RhCo2RbCl8 [R-3, No. 148] was studied in r2SCAN+U+rVV10 shifted to the HSE06 gap, where its static refractive index n(0) equals 1.97, its high-frequency dielectric constant equals 3.88, its n(589 nm) equals 2.06, its zero-frequency electronic birefringence Δn(0) equals 0.002, its birefringence (λ = 589 nm) equals 0.004 and its constringence equals 11.

Within r2SCAN+U shifted to the HSE06 gap, Ni3OF5 [P1, No. 1] is found to have a static refractive index n(0) of 1.68, a high-frequency dielectric constant of 2.82, a n(589 nm) of 1.73, a zero-frequency electronic birefringence Δn(0) of 0.044, a birefringence (λ = 589 nm) of 0.052 and a constringence of 15.

Cu2YHoO4 [P-3m1, No. 164] was studied in r2SCAN shifted to the HSE06 gap, where its static refractive index n(0) equals 2.06, its high-frequency dielectric constant equals 4.24, its n(589 nm) equals 2.14, its zero-frequency electronic birefringence Δn(0) equals 0.146, its birefringence (λ = 589 nm) equals 0.187 and its constringence equals 17.

MgMnN2 [R-3m] was studied in r2SCAN shifted to the HSE06 gap, where its static refractive index n(0) equals 3.16, its high-frequency dielectric constant equals 10.0, its n(589 nm) equals 3.83, its zero-frequency electronic birefringence Δn(0) equals 0.544, its birefringence (λ = 589 nm) equals 1.107 and its direct optical absorption onset E_onset at 1 μm⁻¹ equals 2.13 eV.

Within r2SCAN shifted to the HSE06 gap, TaCaNaO4 [Cmcm, No. 63] is found to have a static refractive index n(0) of 1.76, a high-frequency dielectric constant of 3.10, a n(589 nm) of 1.78, a zero-frequency electronic birefringence Δn(0) of 0.047, a birefringence (λ = 589 nm) of 0.049 and a constringence of 45.

CoNa2H2F8 [C2/m, No. 12] was studied in r2SCAN+U shifted to the HSE06 gap, where its static refractive index n(0) equals 1.56, its high-frequency dielectric constant equals 2.43, its n(589 nm) equals 1.59, its zero-frequency electronic birefringence Δn(0) equals 0.043, its birefringence (λ = 589 nm) equals 0.055 and its constringence equals 23.

NiCuPbF6 [P-31c, No. 163] was studied in r2SCAN+U shifted to the HSE06 gap, where its static refractive index n(0) equals 1.58, its high-frequency dielectric constant equals 2.51, its n(589 nm) equals 1.60, its zero-frequency electronic birefringence Δn(0) equals 0.020, its birefringence (λ = 589 nm) equals 0.021 and its constringence equals 53.

Ga2CuSe3Cl [Cm, No. 8] was studied in r2SCAN+rVV10 shifted to the HSE06 gap, where its static refractive index n(0) equals 2.48, its high-frequency dielectric constant equals 6.13, its n(589 nm) equals 2.73, its zero-frequency electronic birefringence Δn(0) equals 0.082, its birefringence (λ = 589 nm) equals 0.193 and its direct optical absorption onset E_onset at 1 μm⁻¹ equals 2.00 eV.